r2SCAN+rVV10 predicts that a slab model of the orthorhombic Pca21 ZrO₂ (011) surface (free-standing, 8 cation layers) (polar axis c, with 3 × (O added as a peroxide) on each face per 38 Å² cell) (remark: not checked against measurements) has an effective CN in cation plane 1, counted from the surface toward which the polarization points of 6.6. r2SCAN+rVV10 gives a freestanding (100)-oriented nonpolar Pbcn Hf₀.₅Zr₀.₅O₂ thin film with a thickness of 6 cation layers (indexed on a 4.9 × 5.7 × 5.2 Å cell, Hf and Zr in alternate planes, with 1 × (O replaced by NH) on each face per 30 Å² cell) (remark: not checked against measurements; it may have no barrier to the lower form; only metastable) a layer-resolved ECoN averaged over both slab faces, cation layer 1 from the surface of 4.7, a layer-resolved ECoN averaged over both slab faces, cation layer 2 from the surface of 6.0 and a layer-resolved ECoN averaged over both slab faces, cation layer 3 from the surface of 5.9.